orthorhombic HFeSe$_{2}$ (100) [Pnma], 11.9 Å thick layer; PBEsol (remark: doubtful); surface energy: 0.56 J/m²
orthorhombic iron monoboride (001) [Pnma], 9.9 Å thick layer; LDA (VWN) (remark: doubtful: it includes the strain energy of another functional's geometry); surface energy: 3.73 J/m²
monoclinic Ba$_{3}$Zn$_{2}$As$_{4}$ (barium zinc arsenide) [C2/m], (010) slab, 9.0 Å thick layer; optB86b-vdW (remark: doubtful: it includes the strain energy of another functional's geometry); surface energy: 0.80 J/m²
β-silicon nitride (0001), 7.3 Å thick layer; PBE; surface energy: 2.65 J/m² [observed: Si3N4 (phase not stated): mean surface energy 1.8 J/m² (clean powder)]
orthorhombic Cu-Ni-Sn compound Cu$_{2}$NiSn (001) [Cmcm], 8.7 Å thick layer; MACE-MPA-0 (machine-learned potential); surface energy: 0.96 J/m²
cubic boron nitride (110) [F$\bar{4}$3m], 6.4 Å thick layer; PET-OMat-S (machine-learned potential); surface energy: 2.84 J/m²
monoclinic Ni-Al compound Ni$_{3}$Al$_{4}$ (001) [C2/m], 9.0 Å thick layer; EAM (force field); surface energy: 1.64 J/m²
Ni2MnIn [Fm-3m], (110) surface, 4.3 Å film; LDA; surface energy: 1.96 J/m²
monoclinic KYC$_{4}$ (potassium yttrium carbide) [C2/m], (010) slab, 5.8 Å thick layer; PBE; surface energy: 0.68 J/m²
orthorhombic InGa$_{2}$N$_{3}$ (indium gallium nitride) [Cmc2$_{1}$], (100) slab, 5.0 Å thick layer; PET-OMAD-S+D3(BJ) (machine-learned potential); surface energy: 2.15 J/m²
Ni2SbAs [P-6m2], (11-20) surface, 7.5 Å film; r²SCAN (remark: doubtful: it includes the strain energy of another functional's geometry); surface energy: 0.99 J/m²
monoclinic IrCoGeSi (100) [P2$_{1}$], 4.7 Å thick layer; r²SCAN; surface energy: 1.24 J/m²
orthorhombic ordered TaAs$_{0.5}$P$_{0.5}$ (010) [Imm2], 3.4 Å thick layer; PET-MAD-S 1.6 (machine-learned potential); surface energy: 1.89 J/m²
alpha-Zr [P63/mmc], (11-20) surface, 9.6 Å film; r2SCAN+rVV10 (remark: doubtful: it includes the strain energy of another functional's geometry); surface energy: 1.93 J/m² [observed: Zr (α (hcp), P63/mmc): mean surface energy 1.9 J/m²]
orthorhombic palladium monosilicide (001) [Pmmn], 15.0 Å thick layer; r2SCAN+rVV10 (remark: doubtful: it includes the strain energy of another functional's geometry); surface energy: 1.35 J/m²
hexagonal niobium monocarbide (10$\bar{1}$0) [P6$_{3}$/mmc], 16.2 Å thick layer; PBE; surface energy: 2.50 J/m² [observed: NbC (Fm-3m): mean surface energy 2.35 J/m²]